First-principles data

* the reaction CHNH2* → NH2* + CH* on Si-terminated PtSi(011) (axes b < a < c): harmonic transition-state theory on RPBE//rev-vdW-DF2 log10 of the forward rate constant in s⁻¹ (200 °C) -1.1, log10 of the forward rate constant in s⁻¹ (300 °C) 1.2, log10 of the forward rate constant in s⁻¹ (400 °C) 2.9
* surface-bound CH₂CNH on aluminum-terminated RuAl(100): optB88-vdW//rev-vdW-DF2 (remark: the same calculation in rev-vdW-DF2 missed its lab check) adsorption energy (negative if bound) -2.53 eV, formation energy (against CH4(g), NH3(g) and H2(g)) 1.70 eV
* SiH₃_ad → SiH₂_ad + H_ad on TiSi₂(021) (C49 phase, Si termination, axes b > c > a): optB88-vdW//rev-vdW-DF2 (remark: the same calculation in rev-vdW-DF2 missed its lab check) activation barrier from the adsorbed reactant 0.58 eV
* interstitial O at the asymmetric 77° grain boundary (9 -5 -4 -3)/(-3 8 -5 -7) in hcp Ru, site ranked 73 of 116 from the most stable by a learned potential, 1.09 solute atoms per nm²: r2SCAN + Landauer transport (remark: this method missed its lab check on pure metals' clean boundaries) specific resistance added to the clean boundary's 0.065 fΩ m², specific resistance 0.769 fΩ m², mean electron reflection probability (incident from the (9 -5 -4 -3) grain) 53.3 %, mean electron reflection probability (incident from the (-3 8 -5 -7) grain) 56.8 %, Landauer conductance per area 0.7159 ×10¹⁵ S/m²
* amorphous InGaZnO4 of low density (5.24 g/cm³), Zn atom (bonded to 4 O; 3.29 Å from the defect) at interstitial H (charge +1; as a hydroxyl; nearest metals Zn at 2.4 Å, In at 2.6 Å, Zn at 2.6 Å, Zn at 2.8 Å and In at 2.9 Å): LAK on r2SCAN geometries (remark: such values missed their lab check; a learned potential made the glass) quadrupole coupling C_Q of ⁶⁷Zn 21.0 MHz
* gas-phase reaction CF3Cl → CF2Cl + F: ωB97M-V//PBE0-D3(BJ) bond dissociation enthalpy at 298 K 514.9 kJ/mol, Gibbs energy of reaction at 298 K and 1 bar 467 kJ/mol, Gibbs energy of reaction at 500 K and 1 bar 435 kJ/mol, Gibbs energy of reaction at 700 K and 1 bar 402 kJ/mol
* gas-phase reaction AlMe2(vinyl) → AlHMe2 + C2H2: PBE0-D3(BJ) (remark: not checked against measurements; the saddle lies below the separated products) activation enthalpy at 298 K (one step) 191.9 kJ/mol, activation entropy at 298 K and 1 bar (one step) -16 J/(mol K)
* non-crystalline In–Ga–Zn oxide with [In]:[Ga]:[Zn] = 3:1:2, O atom (bonded to 1 In, 1 Ga and 2 Zn; 3.72 Å from the defect) at interstitial H (charge -1; as a hydroxyl; nearest metals Ga at 2.5 Å, In at 2.8 Å, Zn at 2.8 Å, Zn at 3.2 Å and Ga at 3.3 Å): LAK on r2SCAN geometries (remark: such values missed their lab check; a learned potential made the glass; it may ionize in a larger cell; metals trap two of the electrons, and in HSE06 such forms are almost never as stable as charge +1; the sign means little, as η is near 1) quadrupole coupling C_Q of ¹⁷O 1.69 MHz
* isolated Mo atom on suspended single-layer h-BN containing a V_B, strained 2% biaxially in tension, transition-state structure for through-plane migration across the sheet: r2SCAN+rVV10 distance from the sheet's mid-plane 0.03 Å, Bader charge of Mo 1.51 e, Hirshfeld moment of Mo 2.35 μB, net spin moment 3 μB, shortest Mo-N distance 1.87 Å, deformation energy of the sheet 1.04 eV
* gas-phase dissociative electron attachment e⁻ + Hdmae → dmae + H⁻, parent molecule: 2-dimethylaminoethanol, dmae: 2-dimethylaminoethoxyl radical: PBE0-D3(BJ)//ωB97X-D3(BJ) (remark: not checked against measurements) thermochemical threshold energy at 0 K 3.59 eV
* H interstitial in amorphous In-Zn-O (In:Zn = 1:2), +1 charge state, OH with O bonded to Zn×3 (1.97/2.02/2.19 Å), d(H···O) = 2.63 Å to the next O: r2SCAN (remark: a learned potential made the glass; this method's wavenumbers just missed their lab check) harmonic O-H stretch wavenumber 3695 cm-1, O-H bond length 0.969 Å, Bader charge of H 0.57 e
* Cu single atom + V_S(top) + V_S(bottom), same column, in free-standing 1H-MoS₂ monolayer: RPBE on r2SCAN+rVV10 geometries (remark: the same calculation in r2SCAN+rVV10 missed its lab check) binding energy (at its deepest site, against the free atom, positive if bound) 2.08 eV, energy relative to the free atom (at the transition state for passing through) 1.33 eV, energy relative to an adatom on the pristine sheet (at its deepest site) -1.31 eV, energy relative to an adatom on the pristine sheet (at the transition state for passing through) 2.10 eV